{"compound": "(112̄0) 4H-SiC with a nitrided SiO₂ dielectric", "system": "Si atom (bonded to 3 O at 1.60 to 1.66 Å and 1 C at 1.91 Å; 4.6 Å from the defect's centre; 0.8 Å into the amorphous SiO2 from the interface) at interstitial H (charge +1; at the interface) in a stack", "method": "HSE06 ΔSCF", "remark": "atoms' shifts narrowly missed their lab check; one small model of the interface; the frozen core made Si's shifts 12% too large in test molecules", "core-level Si 2p binding-energy shift (relative to the same atom without the defect) [eV]": 0.47}
{"compound": "Si₃N₄/Al₀.₂₅Ga₀.₇₅N (polar faces)", "system": "Si atom (bonded to 1 H at 1.42 Å and 3 N at 1.75 to 1.78 Å; bonded to the added H; 5.7 Å into the amorphous Si3N4 from the interface at the metal face (0001) of Al0.25Ga0.75N) at interstitial H (charge -1; 5.4 Å into the amorphous Si3N4 from the interface at the N face (000-1) of Al0.25Ga0.75N) in a stack", "method": "PBEsol ΔSCF on HSE06 geometries", "remark": "atoms' shifts narrowly missed their lab check; one small model of the interface; includes a wider rearrangement of the stack; the frozen core made Si's shifts 12% too large in test molecules", "core-level Si 2p binding-energy shift (relative to the same atom without the defect) [eV]": -1.28, "initial-state part of the Si 2p shift (relative to the same atom without the defect) [eV]": -1.35, "final-state (screening) part of the Si 2p shift (relative to the same atom without the defect) [eV]": 0.07}
{"compound": "Si(110) with an overlayer of SiO₂", "system": "Si atom (bonded to 3 O at 1.62 to 1.63 Å and 1 Si at 2.55 Å; 1.3 Å from the defect's centre; 5.3 Å into the amorphous SiO2 from the other interface) at an O vacancy (charge 0; 5.5 Å into the amorphous SiO2 from the interface) in a stack", "method": "HSE06 ΔSCF", "remark": "atoms' shifts narrowly missed their lab check; one small model of the interface; the frozen core made Si's shifts 12% too large in test molecules; includes this model's interface dipole", "core-level Si 2p binding-energy shift (relative to the mean line inside the Si without the defect) [eV]": 3.50}
{"compound": "Si(001) with an overlayer of HfO₂", "system": "Si atom (bonded to 1 O at 1.60 Å, 1 F at 1.67 Å and 2 Si at 2.33 to 2.36 Å; bonded to the added F; 0.5 Å into the Si from the interface) at an O vacancy with added F (charge +1; 0.5 Å into the amorphous HfO2 from the interface) in a stack", "method": "r2SCAN ΔSCF on HSE06 geometries", "remark": "atoms' shifts narrowly missed their lab check; one small model of the interface; the frozen core made Si's shifts 12% too large in test molecules", "core-level Si 2p binding-energy shift (relative to the mean line inside the Si without the defect) [eV]": 2.14}
{"compound": "4H-SiC", "space_group": "P6₃mc, No. 186", "system": "boron-sulfur pair (B_C–S_C), 4H polytype, charge -1, on the C site with 4 Si at 1.88 to 1.90 Å and the C site with 4 Si at 1.89 Å, atom: Si with 2 C at 1.85 to 1.86 Å, 1 B at 1.87 Å and 1 S at 2.18 Å, 1.9 Å from the defect", "method": "PBEsol ΔSCF on r2SCAN geometries", "remark": "such values missed their lab check; the frozen core may make Si's shifts 10 to 20% too large", "core-level Si 2p binding-energy shift (relative to the same site in the perfect crystal) [eV]": -0.57, "core-level Si 2p binding-energy shift (relative to the mean over Si's sites in the perfect crystal) [eV]": -0.55}
{"compound": "amorphous SiO₂ with an orthorhombic Hf₀.₅Zr₀.₅O₂(100) overlayer", "system": "Si atom (bonded to 3 O at 1.60 to 1.75 Å and 1 Hf at 2.96 Å; 1.3 Å from the defect's centre; 0.2 Å into the amorphous SiO2 from the interface) at an O vacancy (charge 0; 0.4 Å into the orthorhombic Hf0.5Zr0.5O2 from the interface) in a stack", "method": "HSE06 ΔSCF", "remark": "atoms' shifts narrowly missed their lab check; one small model of the interface; the alloy is an ordered stand-in; the frozen core made Si's shifts 12% too large in test molecules", "core-level Si 2p binding-energy shift (relative to the mean line inside the amorphous SiO2 without the defect) [eV]": -1.27}
{"compound": "pseudomorphic Si0.5Ge0.5 on Si(001)", "system": "Si atom (bonded to 2 Si at 2.36 to 2.50 Å and 1 Ge at 2.40 Å; 2.0 Å from the defect's centre; 3.5 Å into the Si0.5Ge0.5 from the interface) at a Si vacancy (charge 0; 4.9 Å into the Si0.5Ge0.5 from the interface) in a stack", "method": "r2SCAN ΔSCF on HSE06 geometries", "remark": "atoms' shifts narrowly missed their lab check; one small model of the interface; the frozen core made Si's shifts 12% too large in test molecules", "core-level Si 2p binding-energy shift (relative to the mean line inside the Si0.5Ge0.5 without the defect) [eV]": 0.04}
{"compound": "SiO₂ on strained Si₀.₇₅Ge₀.₂₅(001) lattice-matched in plane to Si", "system": "Si atom (bonded to 1 H at 1.50 Å and 4 O at 1.68 to 1.76 Å; bonded to the added H; 3.3 Å into the amorphous SiO2 from the interface) at interstitial H (charge -1; 4.5 Å into the amorphous SiO2 from the interface) in a stack", "method": "PBEsol ΔSCF on HSE06 geometries", "remark": "atoms' shifts narrowly missed their lab check; one small model of the interface; the alloy is an ordered stand-in; the frozen core made Si's shifts 12% too large in test molecules", "core-level Si 2p binding-energy shift (relative to the same atom without the defect) [eV]": -1.99, "initial-state part of the Si 2p shift (relative to the same atom without the defect) [eV]": -1.76, "final-state (screening) part of the Si 2p shift (relative to the same atom without the defect) [eV]": -0.23}
{"compound": "SiO₂ on (11̄00) GaN", "system": "Si atom (bonded to 3 O at 1.62 to 1.65 Å and 1 Si at 2.41 Å; 1.3 Å from the defect's centre; 3.6 Å into the amorphous SiO2 from the interface) at an O vacancy (charge 0; 4.3 Å into the amorphous SiO2 from the interface) in a stack", "method": "PBEsol ΔSCF on HSE06 geometries", "remark": "atoms' shifts narrowly missed their lab check; one small model of the interface; the frozen core made Si's shifts 12% too large in test molecules", "core-level Si 2p binding-energy shift (relative to the mean line inside the amorphous SiO2 without the defect) [eV]": -0.73, "initial-state part of the Si 2p shift (relative to the mean line inside the amorphous SiO2 without the defect) [eV]": -0.16, "final-state (screening) part of the Si 2p shift (relative to the mean line inside the amorphous SiO2 without the defect) [eV]": -0.57}
{"compound": "amorphous SiO₂ film with Mo(110) top and bottom electrodes and 1.8 × 10¹⁴ cm⁻² of extra oxygen", "system": "Si atom (bonded to 4 O at 1.57 to 1.67 Å; 3.0 Å from the defect's centre; 4.5 Å into the amorphous SiO2 from the electrode's outer plane) at Mg on Si's site (3.2 Å into the amorphous SiO2 from the electrode's outer plane) in a stack", "method": "LAK ΔSCF on r2SCAN geometries", "remark": "atoms' shifts narrowly missed their lab check; one small model of the interface; the stack has a lower, rebuilt form; includes a wider rearrangement of the stack; the shift's zero is unsure by a few tenths of an eV; the frozen core made Si's shifts 12% too large in test molecules", "core-level Si 2p binding-energy shift (relative to the mean line 3 to 5.5 Å from the metal in the amorphous SiO2 without the defect) [eV]": -0.57}
{"compound": "HfO₂/SiO₂ gate stack on Si(001)", "system": "Si atom (bonded to 3 O at 1.62 to 1.69 Å and 1 Si at 2.38 Å; 1.3 Å from the defect's centre; 1.1 Å into the amorphous SiO2 from the SiO2/HfO2 interface nearest the channel's upper face) at an O vacancy (charge 0; 2.1 Å into the amorphous SiO2 from the SiO2/HfO2 interface nearest the channel's upper face) in a stack", "method": "HSE06 ΔSCF", "remark": "atoms' shifts narrowly missed their lab check; one small model of the interface; the frozen core made Si's shifts 12% too large in test molecules; includes this model's interface dipole", "core-level Si 2p binding-energy shift (relative to the mean line inside the Si without the defect) [eV]": 3.00}
{"compound": "diamond cubic Si", "space_group": "Fd-3m", "system": "Pt on Si's site next to Zn on Si's site, charge 0, atom: Si with 1 Pt at 2.35 Å and 3 Si at 2.37 to 2.38 Å, 2.3 Å from the defect", "method": "r2SCAN ΔSCF", "remark": "such values missed their lab check; one k-point can split like atoms by about 0.3 eV; the frozen core may make Si's shifts 10 to 20% too large; less sure, as charge may have moved towards the hole", "core-level Si 2p binding-energy shift (relative to the perfect crystal) [eV]": 0.22, "final-state (screening) part of the Si 2p shift (relative to the perfect crystal) [eV]": -0.13}